First-principles data

[PBE] HfNi2 (space group Fd-3m, #227), same cell size and shape as HfW2 (remark: doubtful): density of states within about 0.2 eV of the Fermi level = 0.746 states/eV per atom
[PBEsol] B2 CoGa (space group Pm-3m, #221), ε_[111] = +1.6%, uniaxial: density of states within about 0.2 eV of the Fermi level = 0.621 states/eV per atom, mean Fermi velocity = 2.564 10⁵ m/s, energy relative to the unstrained cell = 2.878 meV/atom, uniaxial stress, positive in tension = 4.392 GPa
[PBEsol] CoAgMgSb (space group Pmn21): density of states within about 0.2 eV of the Fermi level = 0.596 states/eV per atom, largest spin moment on one atom = 0.001 μB
[PBE] MgLa2CrO6 (space group R-3, #148): density of states within about 0.2 eV of the Fermi level = 0.541 states/eV per atom, spin polarisation near the Fermi level = 100 %
[WC] ordered CdS0.5Se0.5 (space group R-3m, #166) (remark: doubtful): density of states within about 0.2 eV of the Fermi level = 0.132 states/eV per atom
[PBEsol] ScAl2P3 (space group P-6m2, #187): density of states within about 0.2 eV of the Fermi level = 0.196 states/eV per atom
[revTPSS] SnGe5 (space group I-4m2): density of states within about 0.2 eV of the Fermi level = 0.042 states/eV per atom
[RPBE+D3] HAsSe3 (space group R-3, #148), same cell size and shape as HAsS3: density of states within about 0.2 eV of the Fermi level = 0.413 states/eV per atom
[rev-vdW-DF2] NiSnS3 (space group R3m, #160): density of states within about 0.2 eV of the Fermi level = 0.497 states/eV per atom
[PBEsol] BaMnWSiO6 (space group F-43m, #216): density of states within about 0.2 eV of the Fermi level = 0.435 states/eV per atom, spin polarisation near the Fermi level = 8.22 %, largest spin moment on one atom = 3.727 μB
[revPBE] HfRuMoN3 (space group I4mm, #107), under an applied pressure of 4 GPa: density of states within about 0.2 eV of the Fermi level = 0.780 states/eV per atom
[LDA] HfTa2TiSi4 (space group Pmmm), at 10 GPa: density of states within about 0.2 eV of the Fermi level = 0.457 states/eV per atom
[LDA] PdIr3Ge4 (space group Pm, #6), same cell size and shape as PdNi3Ge4: density of states within about 0.2 eV of the Fermi level = 0.332 states/eV per atom
[r2SCAN] WRuN2 (space group P3m1, #156), under an applied pressure of 10 GPa: density of states within about 0.2 eV of the Fermi level = 0.553 states/eV per atom
[PBE] CuRuRhNi (space group F-43m, #216), same cell size and shape as CuRuCoNi: density of states within about 0.2 eV of the Fermi level = 0.957 states/eV per atom, mean Fermi velocity = 1.982 10⁵ m/s, largest spin moment on one atom = 0.000 μB
[r2SCAN] TiMo2Si6 (space group C222, #21): density of states within about 0.2 eV of the Fermi level = 0.352 states/eV per atom